Relaxed structures from a DFT study of interstitial C near the interface of Al2O3 on 4H-SiC(0001)

They can include metastable forms and reference structures, such as a clean host or a free molecule. Learned potentials proposed many of the starting structures, and made any amorphous part.

A periodic cell (Al50C76H4O81Si75, charge -1, net moment 1 μB), relaxed in r2SCAN:
286
Lattice="11.0974 0 0 -0.4268 11.0892 0 0.2194 0.2714 24.2736" pbc="T T T"
C 8.187 0.764 0.117
C 10.334 3.045 0.201
C 7.326 3.715 0.2
C 4.293 4.407 0.164
C 6.494 6.625 0.212
C 0.442 8.177 0.192
C 8.681 8.879 0.245
C 5.592 9.596 0.174
C 0.063 0.052 0.279
C 5.185 1.481 0.3
C 3.43 7.483 0.259
C 2.591 10.449 0.279
C 2.225 2.307 0.36
C 1.297 5.206 0.366
C 9.468 5.945 0.411
Si 4.748 6.157 0.744
Si 6.496 0.23 0.792
Si 8.615 2.486 0.775
Si 5.619 3.235 0.821
Si 6.898 8.367 0.777
Si 9.006 10.646 0.843
Si 0.469 1.804 0.856
Si 7.739 5.415 0.884
Si 1.707 6.984 0.852
Si 3.93 9.174 0.885
Si 0.879 9.861 0.875
Si 3.501 1.04 0.967
Si 2.648 4.022 0.982
Si 10.712 4.703 1.035
Si 9.921 7.664 0.969
C 6.484 0.253 2.713
C 8.615 2.477 2.711
C 5.617 3.225 2.73
C 4.749 6.185 2.688
C 6.921 8.396 2.701
C 9.036 10.621 2.744
C 3.487 1.016 2.811
C 0.505 1.757 2.757
C 2.631 3.983 2.829
C 7.747 5.429 2.772
C 1.763 6.926 2.761
C 9.895 7.663 2.826
C 3.904 9.161 2.762
C 0.927 9.88 2.766
C 10.731 4.696 2.866
Si 6.907 1.984 3.348
Si 5.202 7.904 3.343
Si 1.771 0.513 3.4
Si 9.884 1.255 3.378
Si 3.928 2.745 3.414
Si 0.925 3.464 3.439
Si 9.01 4.188 3.414
Si 6.033 4.951 3.366
Si 3.062 5.715 3.395
Si 0.075 6.433 3.443
Si 8.175 7.159 3.391
Si 2.202 8.647 3.397
Si 10.313 9.395 3.406
Si 7.332 10.117 3.366
Si 4.36 10.867 3.396
C 1.782 0.501 5.289
C 9.891 1.244 5.281
C 6.903 1.978 5.256
C 3.923 2.724 5.294
C 0.933 3.453 5.315
C 9.027 4.189 5.298
C 6.042 4.942 5.264
C 3.068 5.688 5.287
C 0.08 6.419 5.318
C 8.182 7.156 5.285
C 5.204 7.896 5.256
C 2.213 8.635 5.29
C 10.32 9.385 5.294
C 7.334 10.11 5.269
C 4.351 10.856 5.281
Si 6.484 0.253 5.901
Si 3.493 0.994 5.909
Si 0.503 1.724 5.921
Si 8.601 2.465 5.909
Si 5.632 3.216 5.9
Si 2.645 3.956 5.917
Si 10.742 4.686 5.921
Si 7.75 5.429 5.903
Si 4.776 6.173 5.903
Si 1.791 6.909 5.926
Si 9.89 7.656 5.916
Si 6.908 8.389 5.909
Si 3.927 9.128 5.904
Si 0.933 9.864 5.92
Si 9.037 10.607 5.916
C 6.48 0.244 7.785
C 3.494 0.986 7.788
C 0.509 1.711 7.803
C 8.6 2.456 7.794
C 5.634 3.209 7.783
C 2.649 3.94 7.798
C 10.746 4.675 7.796
C 7.762 5.424 7.783
C 4.783 6.162 7.787
C 1.8 6.887 7.805
C 9.9 7.647 7.794
C 6.916 8.381 7.801
C 3.932 9.124 7.792
C 0.94 9.845 7.803
C 9.04 10.596 7.81
Si 8.173 0.729 8.438
Si 5.205 1.482 8.416
Si 2.221 2.214 8.429
Si 10.313 2.94 8.41
Si 7.331 3.707 8.43
Si 4.357 4.435 8.432
Si 1.361 5.154 8.43
Si 9.469 5.924 8.417
Si 6.489 6.652 8.428
Si 3.515 7.399 8.424
Si 0.517 8.11 8.432
Si 5.64 9.611 8.449
Si 2.647 10.352 8.436
Si -0.34 11.069 8.442
Si 8.625 8.866 8.457
C 8.157 0.719 10.339
C 5.198 1.485 10.282
C 2.221 2.211 10.332
C 10.3 2.917 10.278
C 7.33 3.712 10.333
C 4.353 4.424 10.33
C 1.356 5.121 10.324
C 9.476 5.923 10.283
C 6.5 6.641 10.31
C 3.529 7.397 10.303
C 0.552 8.074 10.318
C 5.65 9.601 10.344
C 2.649 10.355 10.325
C 10.767 11.041 10.341
C 8.64 8.86 10.367
Si 3.509 0.994 10.935
Si 0.501 1.704 10.892
Si 8.584 2.449 10.872
Si 2.651 3.924 10.942
Si 10.707 4.651 10.91
Si 7.789 5.44 10.943
Si 4.798 6.158 10.924
Si 1.848 6.828 10.882
Si 0.968 9.79 10.948
Si 9.034 10.596 10.937
Si 6.43 0.246 10.988
Si 5.627 3.189 10.968
Si 9.947 7.622 10.99
Si 6.917 8.354 10.982
Si 3.939 9.126 10.963
H 0.484 1.716 12.371
H 4.786 6.145 12.415
O 8.486 2.443 12.538
O 10.494 4.592 12.48
O 2.05 6.705 12.511
O 6.198 0.339 12.612
O 3.589 1.076 12.598
O 5.598 3.107 12.605
O 2.74 3.917 12.617
O 7.91 5.51 12.603
O 6.967 8.186 12.588
O 3.908 9.277 12.57
O 0.959 9.548 12.574
O 9.044 10.729 12.584
C 9.891 7.612 12.94
Al 7.987 7.126 13.517
Al 4.229 10.788 13.494
Al 9.149 4.083 13.556
O -0.103 7.111 13.632
Al 9.502 1.22 13.72
Al 1.511 8.181 13.658
Al 6.721 2.29 13.822
Al 3.624 2.642 13.752
Al 2.591 5.382 13.844
Al 9.896 9.692 13.947
O 10.217 2.751 14.222
O 10.889 0.262 14.395
O 7.904 1.015 14.558
O 7.573 3.736 14.593
O 2.763 10.361 14.643
O 5.024 1.803 14.662
O 2.046 1.905 14.666
O 2.651 7.084 14.706
O 3.838 4.351 14.765
O 1.139 4.701 14.773
O 9.485 5.315 14.845
O 8.325 9.411 14.829
O 0.346 9.128 14.908
Al 1.099 11.126 14.878
Al 0.644 2.97 15.032
O 5.25 10.219 14.996
Al -0.04 5.989 15.098
O 7.549 6.904 15.239
Al 6.982 10.587 15.261
Al 7.828 5.131 15.731
Al 3.835 9.604 15.986
Al 8.009 8.39 16.331
Al 4.933 1.387 16.376
Al 4.395 4.423 16.441
O 0.735 6.895 16.448
Al 2.694 7.166 16.466
O 0.649 10.958 16.645
O 11.089 2.612 16.674
Al 0.312 8.653 16.701
O 6.213 4.514 16.788
O 4.448 7.965 16.815
O 2.236 8.911 16.808
O 7.185 9.965 16.933
O 6.487 1.569 17.044
O 3.635 11.075 17.041
O 4.064 2.8 17.136
O 9.613 8.49 17.124
O 8.903 5.114 17.23
O 3.137 5.561 17.262
Al 0.291 1.159 17.713
Al 6.932 3.076 17.747
O 7.242 7.405 17.74
Al 10.105 3.722 17.802
Al 2 10.584 17.779
Al 5.568 7.79 18.202
O 8.615 2.788 18.266
Al 8.688 6.5 18.326
O 1.986 1.212 18.415
O 0.267 4.752 18.372
O 9.651 11.186 18.483
Al 3.399 2.212 18.65
Al 1.893 5.207 18.552
O 0.52 9.067 18.573
Al 7.02 10.378 18.655
O 5.491 9.469 18.93
Al 9.836 9.201 18.956
O 10.8 2.345 19.159
O 2.55 3.633 19.325
O 2.629 10.054 19.319
Al 9.174 1.441 19.394
O 6.162 3.515 19.39
O 9.773 7.34 19.423
O 4.643 1.184 19.512
O 5.324 6.484 19.535
O 7.379 0.85 19.595
O 8.121 9.378 19.596
O 8.15 5.527 19.73
O 1.777 6.556 19.748
Al 4.257 10.454 19.694
Al 1.768 8.484 19.811
Al 6.48 5.17 19.949
Al 1.078 2.899 20.055
Al 5.995 2.041 20.426
O 3.42 8.254 20.589
Al 9.436 6.318 20.883
O 10.188 9.753 20.925
O 1.544 1.407 21.06
Al 4.39 6.952 21.064
O 9.632 1.202 21.208
O 0.69 4.186 21.186
Al 1.492 5.847 21.443
Al 8.504 9.203 21.369
Al 11.18 0.311 21.466
O 1.357 9.115 21.512
O 4.506 10.382 21.468
O 4.46 2.578 21.61
O 3.421 5.517 21.634
O 11.011 6.864 21.728
O 8.269 7.412 21.684
O 7.225 2.35 21.808
O 6.467 5.166 21.785
O 5.719 7.901 21.872
O 9.258 4.701 22.001
O 7.278 10.376 21.979
Al 3.027 1.464 22.101
Al 3.014 9.363 22.051
Al 8.278 0.953 22.373
Al 7.673 3.968 22.503
Al -0.017 8.549 22.511
Al 5.758 9.622 22.476
Al 3.96 4.079 22.592
Al 6.887 6.8 22.555
Al 10.846 4.187 22.709
O 2.737 10.976 23.039
O 0.365 0.265 23.13
O 3.494 8.038 23.108
O 9.362 9.12 23.102
O 2.623 2.826 23.168
O 1.216 5.259 23.217
H 5.38 1.745 23.48
H 9.743 6.265 23.598

A periodic cell (Al50C76H4O81Si75), relaxed in r2SCAN:
286
Lattice="11.0974 0 0 -0.4268 11.0892 0 0.2194 0.2714 24.2736" pbc="T T T"
C 8.181 0.739 0.148
C 10.332 3.044 0.202
C 7.314 3.684 0.242
C 4.285 4.389 0.162
C 6.489 6.609 0.196
C 0.46 8.164 0.159
C 5.6 9.558 0.235
C 0.034 0.064 0.303
C 5.179 1.441 0.291
C 2.229 2.261 0.346
C 3.464 7.46 0.279
C 8.686 8.865 0.274
C 2.642 10.292 0.262
C 1.298 5.185 0.367
C 9.463 5.929 0.422
Si 4.749 6.136 0.744
Si 6.492 0.201 0.796
Si 8.615 2.459 0.783
Si 5.598 3.193 0.816
Si 1.727 6.965 0.831
Si 6.899 8.346 0.794
Si 0.924 9.864 0.823
Si 3.48 0.907 0.867
Si 0.464 1.797 0.86
Si 7.73 5.395 0.878
Si 9.003 10.633 0.884
Si 2.644 3.98 0.973
Si 10.708 4.686 1.034
Si 9.933 7.651 0.954
Si 3.924 9.148 0.953
C 6.465 0.234 2.735
C 8.605 2.457 2.731
C 5.597 3.196 2.738
C 4.741 6.159 2.7
C 6.909 8.368 2.725
C 3.468 0.98 2.774
C 0.491 1.745 2.773
C 2.618 3.959 2.829
C 7.73 5.408 2.779
C 1.757 6.911 2.755
C 9.891 7.645 2.825
C 3.909 9.123 2.828
C 0.896 9.867 2.754
C 9.007 10.601 2.782
C 10.72 4.679 2.873
Si 6.892 1.96 3.348
Si 1.76 0.492 3.381
Si 9.871 1.236 3.384
Si 3.905 2.702 3.39
Si 0.913 3.444 3.432
Si 8.996 4.169 3.406
Si 6.011 4.923 3.357
Si 3.049 5.694 3.382
Si 0.068 6.417 3.424
Si 8.164 7.139 3.378
Si 5.192 7.875 3.361
Si 2.185 8.638 3.387
Si 10.3 9.383 3.393
Si 7.306 10.095 3.375
Si 4.336 10.848 3.397
C 1.758 0.487 5.299
C 9.87 1.229 5.305
C 6.884 1.963 5.278
C 3.897 2.702 5.298
C 0.915 3.436 5.319
C 9.005 4.174 5.309
C 6.009 4.922 5.27
C 3.04 5.673 5.291
C 0.059 6.403 5.311
C 8.156 7.139 5.28
C 5.182 7.873 5.284
C 2.183 8.621 5.298
C 10.296 9.376 5.291
C 7.303 10.093 5.289
C 4.325 10.844 5.304
Si 6.458 0.238 5.906
Si 3.466 0.978 5.91
Si 0.481 1.713 5.92
Si 8.582 2.45 5.914
Si 5.604 3.196 5.893
Si 2.623 3.939 5.906
Si 10.727 4.668 5.895
Si 7.714 5.413 5.876
Si 4.743 6.156 5.9
Si 1.763 6.898 5.91
Si 9.865 7.648 5.866
Si 6.883 8.372 5.903
Si 3.898 9.111 5.899
Si 0.905 9.85 5.908
Si 9.008 10.588 5.909
C 9.861 7.641 7.735
C 6.453 0.232 7.81
C 3.463 0.974 7.811
C 0.479 1.712 7.832
C 8.58 2.444 7.835
C 5.603 3.197 7.801
C 2.618 3.932 7.812
C 10.728 4.663 7.791
C 7.713 5.413 7.77
C 4.732 6.153 7.805
C 1.757 6.884 7.809
C 6.88 8.372 7.813
C 3.89 9.108 7.81
C 0.902 9.832 7.813
C 9.006 10.575 7.822
Si 9.436 5.927 8.297
Si 5.176 1.469 8.423
Si 2.197 2.208 8.438
Si 10.29 2.947 8.424
Si 7.302 3.698 8.418
Si 4.323 4.425 8.43
Si 1.342 5.161 8.418
Si 6.435 6.651 8.405
Si 3.454 7.39 8.435
Si 0.447 8.091 8.403
Si 8.601 8.831 8.437
Si 5.596 9.598 8.444
Si 2.607 10.338 8.434
Si 10.718 11.062 8.422
Si 8.149 0.706 8.452
C 9.469 6.037 10.136
C 5.178 1.476 10.305
C 4.317 4.419 10.339
C 6.416 6.649 10.305
C 0.295 8.008 10.312
C 10.719 11.055 10.316
C 8.153 0.674 10.383
C 2.201 2.215 10.359
C 10.282 2.975 10.373
C 7.324 3.73 10.358
C 1.34 5.147 10.354
C 3.415 7.39 10.351
C 8.714 8.695 10.383
C 5.604 9.581 10.357
C 2.579 10.322 10.352
C 9.877 7.53 10.73
Si 10.698 4.749 10.799
Si 7.757 5.508 10.817
Si 0.494 1.695 10.903
Si 8.564 2.441 10.91
Si 4.72 6.15 10.935
Si 0.844 9.762 10.887
Si 9.044 10.516 10.949
Si 6.407 0.221 10.993
Si 3.479 0.984 10.961
Si 5.602 3.197 10.957
Si 2.625 3.934 10.966
Si 1.707 6.873 10.965
Si 6.886 8.338 10.98
Si 3.872 9.099 10.97
H 0.52 1.623 12.373
O 8.132 5.916 12.445
H 4.715 6.143 12.431
Si 9.6 6.731 12.395
O 10.447 5.202 12.468
O 0.817 9.556 12.54
O 6.188 0.265 12.617
O 3.616 1.085 12.63
O 8.496 2.478 12.576
O 5.593 3.148 12.616
O 2.724 3.988 12.647
O 1.782 6.863 12.64
O 6.779 8.321 12.591
O 3.717 9.21 12.631
O 9.151 10.635 12.612
O 9.479 7.94 13.493
Al 4.269 10.818 13.521
Al 9.606 1.124 13.737
Al 3.822 2.793 13.688
Al 9.346 4.099 13.735
Al 2.091 8.537 13.704
Al 10.433 9.602 13.658
Al 6.845 2.399 13.825
O 10.453 2.745 14
Al 2.595 5.474 13.95
Al 7.687 8.094 14.014
O 11.051 0.18 14.365
O 7.711 3.911 14.506
O 8.014 1.131 14.6
O 5.112 1.928 14.646
O 2.738 10.246 14.582
O 2.928 7.156 14.713
O 2.183 1.908 14.753
O 3.91 4.401 14.752
O 0.524 8.868 14.818
O 1.231 4.694 14.91
Al 0.775 2.947 15.042
O 9.743 5.331 14.978
O 7.858 9.509 15.009
Al 1.232 11.252 14.964
O 5.2 10.447 15.128
O 7.546 6.986 15.368
Al 6.883 10.985 15.686
Al 7.846 5.255 15.753
Al 0.104 5.621 15.976
Al 3.91 9.677 16.138
Al 4.87 1.413 16.32
Al 4.47 4.452 16.441
O 11.009 2.474 16.541
Al 2.894 7.266 16.494
O 1 6.985 16.601
Al 7.95 8.598 16.609
O 0.666 10.866 16.628
O 6.286 4.437 16.701
Al 0.394 8.713 16.667
O 6.518 1.445 16.828
O 2.347 8.983 16.834
O 4.575 8.096 16.859
O 3.527 11.184 17.028
O 9.676 8.612 17.113
O 4.149 2.833 17.186
O 3.272 5.618 17.22
O 7.29 10.19 17.223
O 8.88 5.192 17.261
O 0.337 4.791 17.577
Al 0.308 1.133 17.664
Al 6.892 2.956 17.683
Al 10.023 3.663 17.694
O 7.175 7.563 17.921
Al 1.976 10.555 17.889
O 8.576 2.684 18.051
O 1.955 1.217 18.378
Al 1.879 5.298 18.368
Al 8.545 6.52 18.422
Al 5.348 7.854 18.502
O 0.615 9.071 18.558
O 9.784 11.28 18.558
Al 3.348 2.243 18.668
Al 7.062 10.399 18.942
Al 9.958 9.151 19.016
O 10.691 2.671 19.077
O 2.388 3.717 19.141
O 5.522 9.601 19.143
O 6.201 3.429 19.328
Al 9.224 1.481 19.414
O 9.762 7.302 19.407
O 2.605 10.082 19.44
O 5.472 6.289 19.547
O 7.399 0.947 19.623
O 4.602 1.189 19.567
O 1.609 6.501 19.636
O 3.721 7.906 19.622
Al 1.955 8.379 19.724
O 8.314 9.471 19.727
O 8.209 5.414 19.762
Al 4.194 10.472 19.911
Al 0.941 3.161 20.034
Al 6.55 5.024 20.009
Al 5.993 2.049 20.469
Al 9.393 6.279 20.927
Al 4.378 6.911 20.896
O 1.331 1.81 20.982
O 9.686 1.103 21.146
O 0.562 4.451 21.097
O 10.453 9.658 21.074
Al 1.443 6.062 21.443
O 4.387 2.684 21.52
O 1.733 8.406 21.542
Al 8.579 9.211 21.495
Al 0.353 0.325 21.552
O 3.365 5.598 21.599
O 8.216 7.406 21.66
O 4.323 10.301 21.672
O 7.231 2.307 21.843
O 6.478 5.084 21.819
O 10.875 6.83 21.779
O 5.659 7.842 21.768
Al 2.858 1.584 21.882
O 7.221 10.32 22.004
O 1.798 11.025 21.991
O 9.216 4.671 22.05
Al 8.365 0.891 22.384
Al 0.051 8.478 22.438
Al 6.83 6.77 22.519
Al 7.668 3.911 22.57
Al 3.901 4.136 22.58
Al 5.658 9.513 22.55
Al 2.781 9.679 22.616
Al 10.843 4.244 22.705
O 9.373 9.077 23.143
O 11.015 0.495 23.2
O 2.612 2.811 23.155
O 1.231 5.276 23.204
O 3.654 8.168 23.159
H 5.393 1.7 23.469
H 9.726 6.256 23.608

A periodic cell (Al50C76H4O81Si75, net moment 2 μB), relaxed in r2SCAN:
286
Lattice="11.0974 0 0 -0.4268 11.0892 0 0.2194 0.2714 24.2736" pbc="T T T"
C 8.185 0.764 0.118
C 10.332 3.044 0.205
C 7.323 3.713 0.206
C 4.291 4.405 0.168
C 6.491 6.624 0.218
C 0.442 8.177 0.195
C 8.681 8.88 0.243
C 5.591 9.596 0.177
C 0.061 0.051 0.283
C 5.181 1.48 0.304
C 3.428 7.478 0.26
C 2.589 10.446 0.285
C 2.224 2.305 0.364
C 1.294 5.203 0.37
C 9.465 5.944 0.416
Si 4.745 6.154 0.745
Si 6.493 0.231 0.792
Si 8.613 2.485 0.777
Si 5.615 3.234 0.823
Si 6.897 8.366 0.777
Si 9.004 10.646 0.844
Si 0.466 1.804 0.859
Si 7.736 5.414 0.888
Si 1.704 6.982 0.853
Si 3.928 9.171 0.885
Si 0.876 9.86 0.878
Si 3.498 1.039 0.972
Si 2.645 4.021 0.986
Si 10.708 4.702 1.037
Si 9.918 7.664 0.968
C 6.477 0.253 2.715
C 8.608 2.477 2.716
C 5.609 3.224 2.735
C 4.74 6.184 2.692
C 6.913 8.396 2.704
C 9.028 10.621 2.747
C 3.48 1.016 2.817
C 0.498 1.757 2.762
C 2.624 3.982 2.835
C 7.739 5.428 2.777
C 1.755 6.925 2.764
C 9.887 7.663 2.829
C 3.896 9.159 2.764
C 0.919 9.88 2.771
C 10.723 4.695 2.871
Si 6.899 1.983 3.348
Si 5.194 7.902 3.341
Si 1.763 0.513 3.402
Si 9.876 1.255 3.378
Si 3.919 2.746 3.417
Si 0.917 3.464 3.442
Si 9.002 4.188 3.415
Si 6.024 4.95 3.366
Si 3.052 5.715 3.397
Si 0.065 6.433 3.443
Si 8.167 7.159 3.39
Si 2.192 8.646 3.397
Si 10.304 9.395 3.405
Si 7.323 10.117 3.364
Si 4.352 10.866 3.395
C 1.769 0.502 5.294
C 9.88 1.245 5.285
C 6.89 1.978 5.261
C 3.909 2.726 5.301
C 0.92 3.454 5.322
C 9.015 4.19 5.304
C 6.028 4.942 5.268
C 3.052 5.689 5.294
C 0.065 6.42 5.323
C 8.168 7.157 5.288
C 5.19 7.895 5.257
C 2.198 8.635 5.294
C 10.307 9.386 5.298
C 7.321 10.111 5.271
C 4.338 10.856 5.285
Si 6.471 0.253 5.899
Si 3.48 0.996 5.908
Si 0.49 1.725 5.924
Si 8.588 2.465 5.909
Si 5.619 3.215 5.899
Si 2.63 3.957 5.922
Si 10.729 4.686 5.924
Si 7.735 5.429 5.9
Si 4.761 6.173 5.901
Si 1.774 6.91 5.927
Si 9.876 7.657 5.912
Si 6.893 8.389 5.902
Si 3.912 9.127 5.898
Si 0.918 9.864 5.918
Si 9.023 10.609 5.912
C 6.463 0.243 7.789
C 3.478 0.988 7.791
C 0.494 1.713 7.811
C 8.584 2.457 7.799
C 5.618 3.209 7.787
C 2.629 3.944 7.811
C 10.731 4.677 7.808
C 7.743 5.424 7.786
C 4.763 6.161 7.791
C 1.775 6.891 7.816
C 9.88 7.65 7.799
C 6.894 8.381 7.8
C 3.91 9.12 7.79
C 0.922 9.847 7.809
C 9.024 10.6 7.812
Si 8.156 0.731 8.435
Si 5.188 1.483 8.414
Si 2.205 2.216 8.435
Si 10.296 2.941 8.414
Si 7.314 3.706 8.429
Si 4.341 4.433 8.433
Si 1.343 5.16 8.445
Si 9.448 5.923 8.408
Si 6.468 6.651 8.422
Si 3.489 7.394 8.419
Si 0.494 8.118 8.434
Si 8.599 8.873 8.439
Si 5.614 9.608 8.434
Si 2.631 10.354 8.425
Si 10.741 11.073 8.444
C 8.138 0.719 10.34
C 5.183 1.483 10.284
C 2.208 2.211 10.346
C 10.282 2.921 10.287
C 7.311 3.711 10.338
C 4.339 4.419 10.335
C 9.447 5.923 10.285
C 6.472 6.641 10.309
C 3.49 7.387 10.306
C 0.512 8.09 10.344
C 5.613 9.593 10.341
C 2.636 10.353 10.317
C 10.749 11.047 10.347
C 1.336 5.133 10.356
C 8.599 8.872 10.358
Si 3.497 0.989 10.936
Si 0.484 1.709 10.9
Si 8.567 2.45 10.877
Si 10.688 4.652 10.918
Si 7.758 5.436 10.938
Si 4.771 6.15 10.917
Si 1.805 6.843 10.922
Si 9.885 7.632 10.907
Si 3.905 9.108 10.917
Si 9.018 10.605 10.94
Si 6.413 0.237 10.967
Si 5.613 3.182 10.974
Si 2.639 3.926 10.954
Si 6.88 8.355 10.963
Si 0.953 9.813 10.963
H 0.468 1.717 12.379
H 4.753 6.146 12.415
O 8.474 2.446 12.546
O 10.464 4.615 12.486
O 6.183 0.258 12.589
O 3.591 1.034 12.604
O 5.596 3.078 12.615
O 2.756 3.933 12.626
O 7.868 5.524 12.602
O 2.022 6.809 12.566
O 6.904 8.211 12.578
O 3.802 9.189 12.581
O 1.058 9.61 12.586
O 9.037 10.728 12.584
C 9.879 7.667 12.918
Al 7.843 7.099 13.5
Al 2.268 8.542 13.528
Al 4.268 10.82 13.512
Al 9.159 4.07 13.582
O 10.781 7.081 13.591
Al 9.495 1.226 13.712
Al 6.732 2.306 13.843
Al 3.614 2.629 13.763
Al 2.654 5.417 13.858
Al 9.915 9.704 13.958
O 10.235 2.748 14.211
O 10.863 0.283 14.396
O 7.89 0.999 14.54
O 5.012 1.723 14.642
O 2.061 1.862 14.648
O 7.58 3.738 14.6
O 2.751 10.149 14.578
O 1.18 4.712 14.732
O 2.91 7.137 14.685
O 3.866 4.324 14.773
O 8.324 9.36 14.799
O 9.509 5.28 14.878
O 0.284 9.168 14.928
Al 1.042 11.039 14.876
Al 0.671 2.955 15.019
O 5.257 10.169 14.976
Al -0.015 5.967 15.078
O 7.542 6.879 15.226
Al 6.993 10.561 15.244
Al 7.841 5.119 15.761
Al 3.891 9.558 16.04
Al 8.022 8.374 16.338
Al 4.935 1.4 16.386
O 0.803 6.897 16.352
Al 2.738 7.165 16.447
Al 4.414 4.427 16.455
O 0.677 10.987 16.642
O 11.119 2.624 16.663
Al 0.323 8.63 16.668
O 6.232 4.507 16.79
O 2.261 8.898 16.803
O 4.489 7.972 16.861
O 7.213 9.965 16.917
O 6.498 1.578 17.022
O 3.62 11.077 16.973
O 4.072 2.803 17.141
O 9.626 8.424 17.125
O 8.91 5.123 17.245
O 3.16 5.565 17.257
Al 0.319 1.178 17.712
O 7.258 7.401 17.739
Al 6.952 3.07 17.759
Al 10.131 3.736 17.796
Al 2.005 10.577 17.775
O 8.641 2.788 18.247
Al 5.6 7.79 18.246
O 0.288 4.798 18.309
Al 8.725 6.521 18.332
O 2.007 1.208 18.428
O 0.542 9.067 18.549
O 9.681 11.197 18.481
Al 1.915 5.209 18.556
Al 7.049 10.39 18.648
Al 3.413 2.214 18.664
O 5.52 9.487 18.933
Al 9.866 9.202 18.97
O 10.824 2.373 19.149
O 2.557 3.635 19.328
O 2.659 10.047 19.299
Al 9.2 1.451 19.389
O 6.182 3.518 19.392
O 9.802 7.351 19.445
O 4.669 1.178 19.497
O 7.405 0.863 19.578
O 5.344 6.486 19.555
O 8.143 9.381 19.585
O 8.172 5.54 19.733
Al 4.276 10.446 19.712
O 1.794 6.557 19.751
Al 1.79 8.481 19.803
Al 6.505 5.173 19.958
Al 1.099 2.888 20.076
Al 6.007 2.043 20.428
O 3.443 8.262 20.587
Al 9.447 6.32 20.896
O 10.2 9.755 20.921
O 1.557 1.399 21.066
Al 4.398 6.952 21.083
O 9.648 1.21 21.203
O 0.693 4.189 21.182
Al 1.5 5.847 21.449
Al 8.513 9.205 21.367
Al 11.189 0.309 21.471
O 1.368 9.112 21.502
O 4.511 10.39 21.481
O 4.462 2.572 21.604
O 3.426 5.514 21.636
O 11.022 6.861 21.74
O 8.275 7.416 21.687
O 7.234 2.35 21.808
O 6.48 5.168 21.79
O 5.728 7.908 21.881
O 9.264 4.702 22.008
O 7.286 10.382 21.97
Al 3.038 1.454 22.112
Al 3.02 9.359 22.057
Al 8.29 0.957 22.372
Al 7.679 3.968 22.51
Al -0.006 8.547 22.512
Al 5.771 9.628 22.481
Al 3.961 4.075 22.595
Al 6.895 6.804 22.561
Al 10.851 4.184 22.711
O 2.735 10.967 23.047
O 0.366 0.27 23.135
O 3.49 8.023 23.106
O 9.369 9.126 23.101
O 2.629 2.819 23.171
O 1.222 5.249 23.22
H 5.377 1.745 23.483
H 9.738 6.262 23.602
